Simulation summary

SmPt2Si2 (P4/nmm) by r²SCAN → Sm 5d electron count per atom (filled states) 2.3, Sm 5d-band center vs. E_F (occupied states) -2.91 eV, Pt 5d electron count per atom (filled states) 8.9, Pt 5d-band center vs. E_F (occupied states) -4.49 eV, Si 3p electron count per atom (filled states) 2.8, Si 3p-band center vs. E_F (occupied states) -4.23 eV
La2Pt4GeSb3 (P-4m2) by r²SCAN → Ge 4s electron count per atom (filled states) 1.6, Ge 4s-band center vs. E_F (occupied states) -8.56 eV, Ge 4p electron count per atom (filled states) 2.7, Ge 4p-band center vs. E_F (occupied states) -3.64 eV, Sb 5s electron count per atom (filled states) 1.5, Sb 5s-band center vs. E_F (occupied states) -10.37 eV
Na2UF6 (P-3) by r2SCAN+U → U 6d electron count per atom (filled states) 1.2, occupied U 6d band centre relative to the VBM -5.55 eV, U 5f electron count per atom (filled states) 2.6, occupied U 5f band centre relative to the VBM -0.95 eV, F 2p electron count per atom (filled states) 5.6, occupied F 2p band centre relative to the VBM -4.37 eV
BaPt3Ge2 (C2/m) by r²SCAN → Ge 4p electron count per atom (filled states) 3.0, Ge 4p-band center vs. E_F (occupied states) -4.06 eV
RbNaZrTe3 (C2/c) by r2SCAN+rVV10 → Rb 4p electron count per atom (filled states) 6.0, occupied Rb 4p band centre relative to the VBM -11.23 eV, Zr 4d electron count per atom (filled states) 2.8, Te 5s electron count per atom (filled states) 1.8, occupied Te 5s band centre relative to the VBM -10.37 eV, Te 5p electron count per atom (filled states) 4.8
MgZrPtAu (F-43m) by r²SCAN → Zr 4d electron count per atom (filled states) 3.2, Zr 4d-band center vs. E_F (occupied states) -2.90 eV, Pt 5d electron count per atom (filled states) 9.1, Pt 5d-band center vs. E_F (occupied states) -3.50 eV, Au 5d electron count per atom (filled states) 9.6, Au 5d-band center vs. E_F (occupied states) -5.38 eV
Li3Co2GaO6 (P-3m1) by r2SCAN+U → Co 3d electron count per atom (filled states) 7.2, occupied Co 3d band centre relative to the VBM -1.98 eV, Ga 4s electron count per atom (filled states) 0.5, occupied Ga 4s band centre relative to the VBM -6.15 eV, Ga 4p electron count per atom (filled states) 0.7, occupied Ga 4p band centre relative to the VBM -4.20 eV
Ba2CuAu3Al4 (P-4m2) by r²SCAN → Ba 5p electron count per atom (filled states) 6.0, Ba 5p-band center vs. E_F (occupied states) -13.34 eV, Cu 3d electron count per atom (filled states) 9.8, Cu 3d-band center vs. E_F (occupied states) -3.13 eV, Au 5d electron count per atom (filled states) 9.6, Au 5d-band center vs. E_F (occupied states) -5.22 eV
LiPuO2 (P21/c) by r2SCAN+U → Pu 6d electron count per atom (filled states) 1.3, occupied Pu 6d band centre relative to the VBM -4.48 eV, Pu 5f electron count per atom (filled states) 5.2, occupied Pu 5f band centre relative to the VBM -0.62 eV, O 2p electron count per atom (filled states) 4.9, occupied O 2p band centre relative to the VBM -4.01 eV
Ba2BiScTi2O9 (Cmmm) by r²SCAN → Ba 5p electron count per atom (filled states) 5.9, occupied Ba 5p band centre relative to the VBM -10.27 eV, Bi 6s electron count per atom (filled states) 1.9, occupied Bi 6s band centre relative to the VBM -9.52 eV, Bi 6p electron count per atom (filled states) 1.3, occupied Bi 6p band centre relative to the VBM -3.41 eV
LaAgP2Se6 (P-31c) by r2SCAN+rVV10 → Se 4p electron count per atom (filled states) 4.5, occupied Se 4p band centre relative to the VBM -2.38 eV
LaRhZnGe2 (I-4m2) by r²SCAN → La 5d electron count per atom (filled states) 2.2, La 5d-band center vs. E_F (occupied states) -2.50 eV, La 4f electron count per atom (filled states) 0.2, La 4f-band center vs. E_F (occupied states) -1.79 eV, Rh 4d electron count per atom (filled states) 8.5, Rh 4d-band center vs. E_F (occupied states) -2.28 eV